First-principles data

| Formula | Space group | Case | Method | Result |
|---|---|---|---|---|
| Nb3S4 | P63/m | Cu substituting for Nb, 1 in 12 | DFT (r2SCAN) | lattice constant a 9.617 Å; lattice constant c 3.426 Å; mean distance from the doped site to its 8 nearest neighbours 2.656 Å; change in volume per atom 1.068 % |
| AuAl | Pnma | Fe substituting for Au, 25% Fe | DFT (r2SCAN) | lattice constant a 6.068 Å; lattice constant b 3.347 Å; lattice constant c 6.433 Å; mean distance from the doped site to its 10 nearest neighbours 2.722 Å; change in volume per atom -5.319 % |
| ZrTaAlC | No. 186 | O-for-C substitution (O_C), with 12.5% oxygen | DFT (r2SCAN) | lattice constant a 3.165 Å; lattice constant c 14.31 Å; mean distance from the doped site to its 6 nearest neighbours 2.266 Å; change in volume per atom -0.729 % |
| MgSiO3 post-perovskite | - | Bi-for-Si substitution (Bi_Si), with 8.33% bismuth | DFT (r2SCAN) | lattice constant a 2.742 Å; lattice constant b 9.211 Å; lattice constant c 6.766 Å; mean distance from the doped site to its 6 nearest neighbours 2.140 Å; change in volume per atom 5.164 % |
| ScZrBi | - | thin (001)-oriented layer, around 8 Å in thickness, indices relative to the ordered structure's axes | DFT (PBEsol) | lattice constant a 4.225 Å; mean distance to the nearest neighbour 2.987 Å; height between the outermost atoms 4.737 Å |
| NbAs | No. 109 | In-for-Nb substitution (In_Nb), 1 in every 18 substituted | DFT (r2SCAN) | lattice constant a 3.474 Å; lattice constant c 11.82 Å; mean distance from the doped site to its 6 nearest neighbours 2.748 Å; change in volume per atom 1.377 % |
| SrScP | No. 129 | Cl-for-P substitution (Cl_P), 1 in every 8 substituted | DFT (r2SCAN) | lattice constant a 4.174 Å; lattice constant c 9.839 Å; mean distance from the doped site to its 4 nearest neighbours 2.732 Å; change in volume per atom -0.002 % |
| Ba2Ag4SbAs3 | C222 | - | DFT (PBEsol) | lattice constant a 6.452 Å; lattice constant b 6.456 Å; lattice constant c 11.21 Å |
| Sb4Se3Te3 | - | ultrathin sheet | DFT (r2SCAN) | lattice constant a 4.166 Å; lattice constant b 7.219 Å; height between the outermost atoms 7.155 Å |
| BaLaAgS3 | No. 63 | Bi-for-S substitution (Bi_S) (5-fold site), 1 in every 18 substituted | DFT (r2SCAN) | lattice constant a 4.285 Å; lattice constant b 13.86 Å; lattice constant c 10.86 Å; mean distance from the doped site to its nearest neighbour 2.817 Å; change in volume per atom 1.694 % |
| SrPd2Al | R-3m | Ba substituting for Sr, 1 in 8 | DFT (r2SCAN) | lattice constant a 4.352 Å; lattice constant c 16.34 Å; mean distance from the doped site to its 14 nearest neighbours 3.512 Å; change in volume per atom 0.972 % |
| FeCo6Al5 | No. 12 | Cd-for-Al substitution (Cd_Al) (site 3 of 3), 1 in every 15 substituted | DFT (r2SCAN) | lattice constant a 4.026 Å; lattice constant b 12.11 Å; lattice constant c 5.676 Å; mean distance from the doped site to its 8 nearest neighbours 2.545 Å; change in volume per atom 1.801 % |